Within BEEF-vdW, the (110) surface of MgAg8Sn2 (C2/m) (11.8 Å film) is found to have a DOS near EF (about ±0.2 eV) of 0.351 states/eV per atom.

The (0001) surface of ScTi3In3 (P63/m) (4.7 Å film) was studied in DFT-PBEsol, where its DOS near EF (about ±0.2 eV) equals 1.524 states/eV per atom.

The (11-20) surface of ZrPdAg (P63/mmc) (4.7 Å film) was studied in DFT-PBEsol, where its DOS near EF (about ±0.2 eV) equals 0.815 states/eV per atom.

Within DFT-HSE06, the (001) surface of AgS2 (Pa-3) (9.2 Å film) is found to have a DOS near EF (about ±0.2 eV) of 0.466 states/eV per atom.

ZrPd3 (I4/mmm) was studied in DFT-r2SCAN, where its DOS near EF (about ±0.2 eV) equals 0.345 states/eV per atom and its Fermi velocity averaged over the Fermi surface equals 5.373 10⁵ m/s.

Zn3Au3Ti (10-11) (R-3, rhombohedral) (11.0 Å film) was studied in DFT-HSE06, where its DOS near EF (about ±0.2 eV) equals 0.290 states/eV per atom, its spin polarisation of the electronic states near the Fermi level equals -5.94 % and its largest single-site spin moment (m_max) equals 0.770 μB.

Ga6PdRu5 (001) (Immm, orthorhombic) (12.7 Å film) was studied in DFT-r2SCAN, where its DOS near EF (about ±0.2 eV) equals 0.813 states/eV per atom.

AgPdMgSr (11-20) (R3m, rhombohedral) (11.5 Å film) was studied in DFT-HSE06, where its DOS near EF (about ±0.2 eV) equals 0.401 states/eV per atom.

Al4Cu2Ir2Ru (I-4m2, tetragonal) was studied in DFT-r2SCAN, where its DOS near EF (about ±0.2 eV) equals 0.693 states/eV per atom.

Ru5V4Zr (P4/mmm, tetragonal) was studied in DFT-HSE06, where its DOS near EF (about ±0.2 eV) equals 0.715 states/eV per atom.

Within r2SCAN+SOC, AuZr4As (101) (P4/mcc, tetragonal) (6.3 Å film) is found to have a DOS near EF (about ±0.2 eV) of 1.075 states/eV per atom.

NiO2F (110) (C222_1, orthorhombic) (7.9 Å film) was studied in DFT-HSE06 (remark: doubtful: the run may have ended in a false, metastable or unconverged electronic or spin state), where its DOS near EF (about ±0.2 eV) equals 0.281 states/eV per atom and its spin polarisation of the electronic states near the Fermi level equals -62.30 %.

Within WC, the (100) surface of BaPdP (I41md) (4.4 Å film) (remark: doubtful) is found to have a DOS near EF (about ±0.2 eV) of 0.500 states/eV per atom.

Within DFT-PBEsol, InCuSc (10-10) (P-62m, hexagonal) (12.7 Å film) is found to have a DOS near EF (about ±0.2 eV) of 0.609 states/eV per atom.

The (11-20) surface of Sc2Zr3Zn2 (R3m) (7.2 Å film) was studied in DFT-PBEsol, where its DOS near EF (about ±0.2 eV) equals 1.270 states/eV per atom.

Rb2TiF5 (Immm) was studied in DFT-r2SCAN (remark: doubtful: the run may have ended in a false, metastable or unconverged electronic or spin state), where its DOS near EF (about ±0.2 eV) equals 0.342 states/eV per atom and its spin polarisation of the electronic states near the Fermi level equals 100 %.

Within DFT-r2SCAN, the (11-20) surface of BaGa5 (P6/mmm) (9.1 Å film) (remark: doubtful) is found to have a DOS near EF (about ±0.2 eV) of 0.418 states/eV per atom.

The (100) surface of YPtAu2 (I4/mmm) (8.1 Å film) was studied in DFT-PBEsol, where its DOS near EF (about ±0.2 eV) equals 0.535 states/eV per atom.

Within DFT-r2SCAN, AlZr2Si2 (010) (C2/c, monoclinic) (5.2 Å film) is found to have a DOS near EF (about ±0.2 eV) of 0.500 states/eV per atom.

Cu8Pt (I4/mmm, tetragonal) was studied in DFT-r2SCAN, where its DOS near EF (about ±0.2 eV) equals 0.282 states/eV per atom.

Within DFT-HSE06, Cu4BaAs2 (10-10) (R-3m, rhombohedral) (4.8 Å film) is found to have a DOS near EF (about ±0.2 eV) of 0.439 states/eV per atom.

Within GAM, Rh2MoTi3 (10-10) (P-3m1, trigonal) (3.8 Å film) is found to have a DOS near EF (about ±0.2 eV) of 1.073 states/eV per atom.

Y2CaTe3 (010) (Immm, orthorhombic) (9.2 Å film) was studied in DFT-r2SCAN, where its DOS near EF (about ±0.2 eV) equals 0.484 states/eV per atom.

Ir2Lu5 (001) (C2/c, monoclinic) (10.4 Å film) was studied in BLYP, where its DOS near EF (about ±0.2 eV) equals 0.885 states/eV per atom.